rVV10 predicts that trigonal Hf$_{3}$Ti$_{2}$SSe$_{9}$ (P3m1) has a lowest optical phonon at the zone centre (negative if imaginary) of 13.31 cm⁻¹.

MACE-MPA-0 (machine-learned potential) gives hexagonal FeTe (P6$_{3}$/mmc) a lowest optical phonon at the zone centre (negative if imaginary) of 67.53 cm⁻¹.

DFT (PBEsol) predicts that monoclinic TaMo$_{5}$ (P2/m) (under uniaxial strain of +2% in the [100] direction, other dimensions fixed) (remark: doubtful: it relaxed to a cell whose proportions differ from the given one's by over 8%) has a lowest optical phonon at the zone centre (negative if imaginary) of 157.4 cm⁻¹.

DFT (PBEsol) predicts that monoclinic GeSbAs$_{2}$ (Cm) has a lowest optical phonon at the zone centre (negative if imaginary) of 83.97 cm⁻¹.

r2SCAN+rVV10 gives ZrHf2S2Se4 (C2) a lowest optical phonon at the zone centre (negative if imaginary) of 57.44 cm⁻¹.

DFT (PBEsol) gives rhombohedral Zr$_{3}$N$_{2}$ (R$\bar{3}$m) a lowest optical phonon at the zone centre (negative if imaginary) of 94.09 cm⁻¹.

DFT (PBEsol) predicts that tetragonal MgIn$_{2}$ZrN$_{4}$ (I$\bar{4}$2m) has a lowest optical phonon at the zone centre (negative if imaginary) of 128.2 cm⁻¹, a mean electronic relative permittivity of 6.708 and a long-wavelength refractive index (mean over directions) of 2.590.

optB88-vdW gives HfTeH2 (R3m) a lowest optical phonon at the zone centre (negative if imaginary) of 132.0 cm⁻¹.

AM05 gives tetragonal Ti$_{2}$Rh (I4/mmm) a lowest optical phonon at the zone centre (negative if imaginary) of 179.3 cm⁻¹.

HSE06 hybrid DFT predicts that tetragonal CdZn$_{3}$Se$_{4}$ (P$\bar{4}$m2) has a lowest optical phonon at the zone centre (negative if imaginary) of 47.39 cm⁻¹.

HSE06 hybrid DFT gives Ti5In (P-62m) (+0.5% biaxial strain in the (0001) plane) a lowest optical phonon at the zone centre (negative if imaginary) of 113.6 cm⁻¹.

DFT-LDA predicts that orthorhombic Y$_{4}$PSb$_{3}$ (Cmmm) has a lowest optical phonon at the zone centre (negative if imaginary) of 75.07 cm⁻¹.

PET-OMAD-S (machine-learned potential) gives rhombohedral Ga$_{2}$AlBP$_{4}$ (R3m) a lowest optical phonon at the zone centre (negative if imaginary) of 67.05 cm⁻¹.

DFT (PBEsol) predicts that orthorhombic ZrCoZn (Cmcm) (under uniaxial strain of +1.6% in the [001] direction) has a lowest optical phonon at the zone centre (negative if imaginary) of 131.4 cm⁻¹.

DFT (PBEsol) predicts that triclinic Li$_{2}$ScTlS$_{2}$Se$_{2}$ (P1) (under uniaxial strain of -0.75% in the [010] direction) has a lowest optical phonon at the zone centre (negative if imaginary) of 56.29 cm⁻¹.

SevenNet-0 (machine-learned potential) predicts that Ti4RhCu3 (P4mm) has a lowest optical phonon at the zone centre (negative if imaginary) of -43.79 cm⁻¹.

rev-vdW-DF2 gives monoclinic NiBi$_{2}$ (C2/m) (under uniaxial strain of +2.4% in the [001] direction) a lowest optical phonon at the zone centre (negative if imaginary) of 46.97 cm⁻¹.

DFT (PBEsol) predicts that monoclinic Si$_{6}$CSn$_{2}$Ge$_{3}$ (C2) (-1.6% (001) biaxial strain) has a lowest optical phonon at the zone centre (negative if imaginary) of 65.38 cm⁻¹.

MACE-MPA-0+D3(BJ) (machine-learned potential) gives monoclinic HfS$_{3}$ (P2$_{1}$/m) ([100], [010] shear strain component = +5.4%) a lowest optical phonon at the zone centre (negative if imaginary) of 64.36 cm⁻¹.

HSE06 hybrid DFT gives NiSnO3 (R-3) a lowest optical phonon at the zone centre (negative if imaginary) of 149.9 cm⁻¹.

SevenNet-l3i5 (machine-learned potential) predicts that tetragonal Lu$_{2}$AsO$_{2}$ (I4/mmm) has a lowest optical phonon at the zone centre (negative if imaginary) of 47.94 cm⁻¹.

PET-MAD-S 1.6 (machine-learned potential) gives Pb4ZnS3Se2 (I4mm) a lowest optical phonon at the zone centre (negative if imaginary) of -119.6 cm⁻¹.

MACE-MPA-0 (machine-learned potential) gives rhombohedral Hf$_{2}$NSe (R3m) a lowest optical phonon at the zone centre (negative if imaginary) of 102.1 cm⁻¹.

HSE06 hybrid DFT gives monoclinic YIn$_{2}$GaN$_{4}$ (Pm) a lowest optical phonon at the zone centre (negative if imaginary) of 89.56 cm⁻¹.

vdW-DF3-opt1 gives laitakarite (Bi$_{4}$Se$_{3}$) (R$\bar{3}$m) a lowest optical phonon at the zone centre (negative if imaginary) of 28.07 cm⁻¹.

r2SCAN meta-GGA gives YCuSe2 (R-3m) a lowest optical phonon at the zone centre (negative if imaginary) of 60.92 cm⁻¹.

PET-OMAD-S (machine-learned potential) predicts that monoclinic WTa2CN2 (Pm) has a lowest optical phonon at the zone centre (negative if imaginary) of 142.6 cm⁻¹.

vdW-DF2 predicts that rhombohedral CIN (R3m) (at a pressure of 2 GPa) has a lowest optical phonon at the zone centre (negative if imaginary) of 151.8 cm⁻¹.

DFT (PBEsol) gives rhombohedral SnSb$_{3}$ (R$\bar{3}$m) a lowest optical phonon at the zone centre (negative if imaginary) of 32.52 cm⁻¹.

HSE06 hybrid DFT predicts that tetragonal MgCdHg$_{2}$Se$_{4}$ (I$\bar{4}$2m) (under uniaxial strain of +0.8% in the [100] direction) has a lowest optical phonon at the zone centre (negative if imaginary) of 26.36 cm⁻¹.

PET-OMat-S (machine-learned potential) predicts that hexagonal Ti$_{2}$NbAlC$_{2}$ (P6$_{3}$mc) has a lowest optical phonon at the zone centre (negative if imaginary) of 67.44 cm⁻¹.

PET-MAD-S 1.6 (machine-learned potential) gives tetragonal HfCu$_{3}$S$_{4}$ (I$\bar{4}$2m) a lowest optical phonon at the zone centre (negative if imaginary) of 68.01 cm⁻¹.